Calculations on LaIrPO in P4/nmm, No. 129 with r2SCAN yield a lightness (L*) of 64, an a* value of -5, a CIELAB b* of -6 and a C* value in CIELAB color space of 8.
With r2SCAN, we obtain for Ca8Ag2Au in C2/m, No. 12 a lightness (L*) of 88, an a* value of -1, a CIELAB b* of 5 and a C* value in CIELAB color space of 5.
With r2SCAN+rVV10, we obtain for Sr4PdBi2Sb2 in C2/m, No. 12 a lightness (L*) of 75, an a* value of 2, a CIELAB b* of 0.00 and a C* value in CIELAB color space of 2.
Calculations on CaZn4Al2 in I4/mmm with r2SCAN yield a lightness (L*) of 89, an a* value of 0.00, a CIELAB b* of -1 and a C* value in CIELAB color space of 1.
With r2SCAN, we obtain for Y3Pt3InSn2 in Amm2, No. 38 a lightness (L*) of 75, an a* value of 3, a CIELAB b* of 1 and a C* value in CIELAB color space of 3.
With r2SCAN, we obtain for Sc4IrPt5 in C2/m, No. 12 a lightness (L*) of 78, an a* value of 0.00, a CIELAB b* of 8 and a C* value in CIELAB color space of 8.
Calculations on LaCo2Sb2 in P4/nmm, No. 129 with r2SCAN yield a lightness (L*) of 70, an a* value of 3, a CIELAB b* of -1 and a C* value in CIELAB color space of 3.
With r2SCAN, we obtain for Ca2Ni4ZnSn3 in P-4m2, No. 115 a lightness (L*) of 79, an a* value of -1, a CIELAB b* of 8 and a C* value in CIELAB color space of 8.
Calculations on Ti8FeRh3 in P4/mmm, No. 123 with r2SCAN yield a lightness (L*) of 83, an a* value of -3, a CIELAB b* of 6 and a C* value in CIELAB color space of 6.
Calculations on ZrFe4Zn in F-43m, No. 216 with r2SCAN yield a lightness (L*) of 80, an a* value of -5, a CIELAB b* of 8 and a C* value in CIELAB color space of 9.
Calculations on TaSb3S8 in R-3m, No. 166 with r2SCAN+rVV10 yield a lightness (L*) of 56, an a* value of 4, a CIELAB b* of -6 and a C* value in CIELAB color space of 7.
With r2SCAN, we obtain for La2Rh4SnAs3 in P-4m2, No. 115 a lightness (L*) of 73, an a* value of 2, a CIELAB b* of 3 and a C* value in CIELAB color space of 4.
Calculations on Ba2Nd2Co4O11 in P2/m, No. 10 with r2SCAN+U yield a lightness (L*) of 54, an a* value of 1, a CIELAB b* of 0.00 and a C* value in CIELAB color space of 1.
Calculations on RhCu in Pmmn, No. 59 with r2SCAN yield a lightness (L*) of 86, an a* value of 1, a CIELAB b* of 1 and a C* value in CIELAB color space of 2.
Calculations on DyZnAl in P63/mmc with r2SCAN yield a lightness (L*) of 71, an a* value of 6, a CIELAB b* of 10 and a C* value in CIELAB color space of 11.
With r2SCAN, we obtain for Ce2Rh6P in Fm-3m, No. 225 a lightness (L*) of 79, an a* value of -3, a CIELAB b* of -1 and a C* value in CIELAB color space of 3.
With r2SCAN, we obtain for YbRu2Si2 in I4/mmm, No. 139 a lightness (L*) of 74, an a* value of -3, a CIELAB b* of 6 and a C* value in CIELAB color space of 7.
Calculations on Zr3Pt2 in P4/mbm, No. 127 with r2SCAN yield a lightness (L*) of 80, an a* value of 1, a CIELAB b* of 8 and a C* value in CIELAB color space of 8.
With r2SCAN+rVV10, we obtain for AuInSb2 in P2/m, No. 10 a lightness (L*) of 90, an a* value of 0.00, a CIELAB b* of 1 and a C* value in CIELAB color space of 1.
With r2SCAN+rVV10, we obtain for La8SiP3Cl4 in R-3m, No. 166 a lightness (L*) of 52, an a* value of 8, a CIELAB b* of 0.00 and a C* value in CIELAB color space of 8.
Calculations on MnRh3Zn4 in P4/mmm, No. 123 with r2SCAN yield a lightness (L*) of 78, an a* value of 1, a CIELAB b* of 1 and a C* value in CIELAB color space of 1.
With r2SCAN, we obtain for ZrNi2Al5 in I4/mmm, No. 139 a lightness (L*) of 76, an a* value of 0.00, a CIELAB b* of 3 and a C* value in CIELAB color space of 3.
With r2SCAN, we obtain for Ba2AgZn3Ga4 in P-4m2, No. 115 a lightness (L*) of 78, an a* value of 4, a CIELAB b* of 1 and a C* value in CIELAB color space of 4.
Calculations on SrAu10Zn2 in Fmmm, No. 69 with r2SCAN yield a lightness (L*) of 88, an a* value of -2, a CIELAB b* of 12 and a C* value in CIELAB color space of 12.